DFT results

formula  symmetry  case  method  computed E_g [eV]
ZrIrPdAl (1 1 0) surface  #216  slab thickness = 4.5 Å  DFT (r2SCAN)  0.00
YPdAs (1 0 0) surface  #62  slab thickness = 13.9 Å  DFT (r2SCAN)  0.00
BaRuIrAs2 (1 0 0) surface  #119  slab thickness = 8.2 Å  DFT (r2SCAN)  0.00
In3GaSe4Te4  P1  -  DFT (PBEsol)  0.52